Simulation summary

When Cd6ZnS2Se5 (R3m, #160) (-2.4% biaxial strain in the (0001) plane) is calculated with Stillinger-Weber (force field), the E_strain is 12.22 meV/atom and the mean in-plane stress (negative in compression) is -3.210 GPa. When MnFe4Pt15 (P4/mmm, #123) is calculated with PET-OMat-S (machine-learned potential), the C44 is 104.1 GPa, the νH is 0.325, the speed of sound (longitudinal, polycrystalline) is 4.151 km s⁻¹, the polycrystalline shear wave velocity is 2.112 km s⁻¹ and the Debye characteristic temperature from elastic data is 286.1 K.